formation of the IrF<sub>2</sub>⁺/Cl⁻ ion pair in electron collisions with free IrF<sub>2</sub>Cl molecules; ωB97M-V//ωB97X-D3(BJ) (remark: not checked against measurements); E<sub>th</sub> (thermochemical, 0 K): 9.51 eV
the gas-phase reaction MoCl5 + Si(OCH3)(OSiH3)3 → Mo(CH3O)Cl4 + SiCl(OSiH3)3, second reactant: a molecular model of a methoxy group; surface modeled: silica; r2SCAN-D4//ωB97X-D3(BJ) (remark: not checked against measurements); ΔH<sub>r</sub>(T = 298 K): -22.5 kJ mol⁻¹
interstitial Cl in amorphous InGaZnO4 of low density (5.53 g/cm³), at a site where it rests at charge -1 as a chloride ion, with Cl bonded to In at 2.55 Å, In at 2.71 Å, Fermi level at the conduction band minimum, against ½Cl2; HISS (remark: a learned potential made the glass; not checked against measurements; one site in one model); formation energy in charge state -1: -1.67 eV
Ti2CN (I41/amd), an ordered alloy; r²SCAN; mean net Bader charge per Ti atom: 1.83 e; mean net Bader charge per C atom: -1.90 e; mean net Bader charge per N atom: -1.76 e
OH on S's site in free-standing monolayer 1T-ZrS2; rev-vdW-DF2 (remark: depends on the cell's size; not checked against measurements); formation energy when neutral (from O2 gas, H2 gas and α-S): -1.98 eV
amorphous Al2O3 with 7.2 OH per nm², MoO2Cl2 adsorbed on a full inhibitor layer of methanethiol (bound by MeSH + OH* → CH3S* + H2O; 4.5 per nm²), less one molecule per cell,, 1.11 nm² cell; HSE06-D3(BJ)//r2SCAN+rVV10 (remark: not checked against measurements; includes a rearrangement of the surface; one patch of a glass that a learned potential made; the slab has a lower form); molecular E<sub>ads</sub>, negative for exothermic adsorption: -1.63 eV
TiNiGe (Pnma), r2SCAN structure, axes b < a < c; r2SCAN+SOC; ρ₀λ product along a (constant mean free path approximation): 191 ×10⁻¹⁶ Ω m²; ρλ along the b axis at constant λ: 83.0 ×10⁻¹⁶ Ω m²; ρ₀λ product along c (constant mean free path approximation): 139 ×10⁻¹⁶ Ω m²; ρλ (constant λ, from direction-averaged σ): 123 ×10⁻¹⁶ Ω m²
additional O atom in a-WSi<sub>2</sub>, in one cell, at the highest saddle of the easiest endless path, with nearby atoms Si 1.71, Si 1.77, Si 1.96, W 2.58 Å away; r²SCAN (remark: a learned potential made the glass); Bader effective charge of O: -1.72 e; approximate volume change per added O atom: 9.8 Å^3; displacement of the most displaced host atom (Si): 0.94 Å
shorted ferroelectric capacitor with P4mm BaTiO<sub>3</sub>(001) meeting the terminal Ru plane of RuAl(001) at both interfaces, 16 cation planes thick, ending in TiO2 below and BaO above, CsCl-type RuAl strained to fit the film, abrupt single-domain model, polarized away from the top interface, planes counted from the interface that the polarization points away from; r2SCAN+rVV10 (remark: not checked against measurements; the electrode is strained by up to 5.9%); PDOS of cation plane 1 at the Fermi level: 0.080 per eV per cation; PDOS of cation plane 2 at the Fermi level: 0.13 per eV per cation; PDOS of cation plane 3 at the Fermi level: 0.0021 per eV per cation; PDOS of cation plane 4 at the Fermi level: 0.060 per eV per cation; PDOS of cation plane 5 at the Fermi level: 0.00077 per eV per cation; PDOS of cation plane 6 at the Fermi level: 0.056 per eV per cation
CH<sub>3</sub>Cl adsorbed on the NiSi (010) facet terminated by nickel and silicon (b axis shortest, c axis longest); optB88-vdW//rev-vdW-DF2 (remark: the same calculation in rev-vdW-DF2 missed its lab check on binding energies); adsorption Gibbs free energy ΔG<sub>ads</sub>(T, p) at T = 200 °C and p = 10 Pa, harmonic approximation: 0.66 eV; adsorption Gibbs free energy ΔG<sub>ads</sub>(T, p) at T = 300 °C and p = 10 Pa, harmonic approximation: 0.87 eV; adsorption Gibbs free energy ΔG<sub>ads</sub>(T, p) at T = 400 °C and p = 10 Pa, harmonic approximation: 1.08 eV
Mg interstitial in a-Si<sub>3</sub>N<sub>4</sub>, defect charge 0, ensemble average over cells; r²SCAN (remark: a learned potential made the glass; the guest binds to a flaw of the glass in some cells); Q<sub>Bader</sub>(Mg) at the initial minimum of the migration path: 1.72 e; initial-state total magnetic moment for migration: 0 μ_B; nearest-neighbor distance of Mg in the initial state of migration: 2.02 Å; glass strain energy at the initial minimum of the migration path: 4.69 eV
Si<sub>2</sub>H<sub>6</sub> on a C54 TiSi<sub>2</sub>(131) surface terminated by both Si and Ti atoms (indexed with a < b < c); rev-vdW-DF2 (remark: this method missed its lab check on binding energies); adsorption Gibbs free energy ΔG<sub>ads</sub>(T, p) at T = 200 °C and p = 10 Pa, harmonic approximation: -0.50 eV; adsorption Gibbs free energy ΔG<sub>ads</sub>(T, p) at T = 300 °C and p = 10 Pa, harmonic approximation: -0.24 eV; adsorption Gibbs free energy ΔG<sub>ads</sub>(T, p) at T = 400 °C and p = 10 Pa, harmonic approximation: 0.01 eV
fluorine-on-oxygen substitutional defect in amorphous indium-gallium-zinc oxide (In:Ga:Zn molar ratio of 3:2:1), host O site with Ga/Zn/Zn/In neighbours originally at 1.87/2.04/2.09/2.10 Å; HISS (remark: a learned potential made the glass; not checked against measurements; one site in one model); charge-state transition level (+1/-1) under the CBM: -0.66 eV
NiO(CH<sub>2</sub>CHCH<sub>2</sub>)* → Ni(CH<sub>2</sub>CHCH<sub>2</sub>)* + O* on Ni(111); harmonic transition-state theory on optB88-vdW//rev-vdW-DF2 (remark: the same calculation in rev-vdW-DF2 missed its lab check on barriers; the saddle has no imaginary mode on a rigid slab); lg(k<sub>fwd</sub>/s⁻¹) at 200 °C: 8.9; lg(k<sub>fwd</sub>/s⁻¹) at 300 °C: 9.6; lg(k<sub>fwd</sub>/s⁻¹) at 400 °C: 10.1; log10(k<sub>rev</sub>/s⁻¹) at 300 °C, per site at unit coverages: 9.9
insertion reaction SiBr<sub>4</sub> + SiH<sub>2</sub> → SiH<sub>2</sub>BrSiBr<sub>3</sub> in the gas phase; ωB97X-D3(BJ); molar reaction entropy Δ<sub>r</sub>S at T = 298 K and p = 1 bar: -138.0 J/(mol K); vibrational zero-point term in Δ<sub>r</sub>H: 16.4 kJ mol⁻¹
4H polytype of SiC (P6₃mc) in which phosphorus occupies 1.56% of the silicon sites (7.6×10²⁰ dopants per cm³), ordered neutral k-site dopants, 4 C neighbors, undoped-host lattice (r2SCAN), site sym. 3m, w/o SOC; TASK on r2SCAN geometries (remark: not checked against measurements; another form is close in energy, and other methods may prefer it); Fermi level position above the CBM: 0.311 eV
gaseous TeH(NHMe), name: hydrido(methylamido)tellurium; ωB97M-V without VV10//ωB97X-D3(BJ); electric dipole moment: 1.16 D
non-polar orthorhombic (Pbcn) HfO2 with Sc on 12.5% of the cation sites and F on 6.25% of the anion sites, stress-free, one quasi-random Hf28Sc4O60F4 cell; r²SCAN (remark: not checked against measurements); relative energy with respect to the ferroelectric Pca2_1 phase: 28.3 meV per formula unit
wurtzite AlN with Be on 6.25% of the cation sites and compensating vacancies on 2.08% of the N sites, stress-free, one quasi-random Al45Be3N47 cell, lowest unconstrained path found for polarization reversal in 48 formula units; GGA-PBEsol (remark: not checked against measurements); polarization switching barrier: 78.1 meV per formula unit
isolated slab with 5 metal-atom layers built from bulk non-polar Pbcn HfO<sub>2</sub> in the (111) orientation, indexing cell 4.9 × 5.7 × 5.2 Å, biaxial strain: +3%, adsorbates: none; r2SCAN+rVV10 (remark: not checked against measurements); average Bader charge on the cations of cation plane 1, counting inwards from the surface (mean of the two sides): 2.61 e; average Bader charge on the cations of cation plane 2, counting inwards from the surface (mean of the two sides): 2.67 e; average Bader charge on the cations of cation plane 3, counting inwards from the surface (mean of the two sides): 2.67 e
monoclinic (P21/c) HfO2 with Gd on 3.12% of the cation sites, Sc on 3.12% of the cation sites and compensating vacancies on 1.56% of the O sites, stress-free, one quasi-random Hf30GdScO63 cell; r2SCAN+rVV10 (remark: not checked against measurements); one third of the trace of the optical dielectric tensor: 4.54
the reactant complex of the gas-phase reaction Hf(CH3O)3Cp + cyclo[OSiH2OSiH2OSiH2] → Hf(OSiH2OSiH2OSiH2OCH3)(CH3O)2Cp, singlet; second reactant: a molecular model of a siloxane ring of three Si; surface modeled: silica; ωB97X-D3(BJ); molar entropy at 298 K and 1 bar referenced to the isolated reactants: -211.0 J/(mol K); O–Si distance for the extra bond between the two reactants: 2.12 Å; bond order (Mayer) of the additional O···Si bonding interaction between the reactants: 0.32; sum of Hirshfeld charges on the atoms of the first reactant: 0.26 e
AlAs, interstitial H atom (H<sub>i</sub>), charge +1, Cs but nearly C3v symmetry, local vibrational mode: the 3rd highest of 6; r²SCAN (remark: less sure, as it changed much in a smaller cell; may lie within the host's longitudinal optical band); ω<sub>harm</sub>: 417 cm^-1; wavenumber ν̃ in the harmonic approximation for ²H on the defect's H site: 408 cm^-1
Si<sub>4</sub>O<sub>5</sub>N<sub>2</sub> glass, one NH3 molecule, at one cell's bottleneck, in a ring of 7 Si, 2 N and 5 O atoms, centred 1.79 Å from the nearest atom of the undisturbed glass, closest contact N to Si 1.80 Å, at the transition state; r2SCAN+rVV10 (remark: a learned potential made the glass; bonds of the glass change); highest harmonic vibrational wavenumber of the guest in the rigid glass: 3540 cm^-1; guest harm. vib. freq. (2nd highest, glass fixed): 3480 cm^-1; 3rd highest harmonic eigenfrequency of the guest with the glass immobilised: 3400 cm^-1; harmonic vibrational frequency of the guest's 4th highest mode with the glass atoms frozen: 1590 cm^-1; harmonic vibrational frequency of the guest's 5th highest mode with the glass atoms frozen: 1520 cm^-1; harmonic vibrational frequency of the guest's 6th highest mode with the glass atoms frozen: 1410 cm^-1